Formula & Symmetry & System & Method & Remark & γ_surf [J/m2] \\
\hline
Zr4GaPN2(11-20) slab & #187 & film thickness 8.3 Å & LDA & doubtful: it includes the strain energy of another functional's geometry & 2.15 \\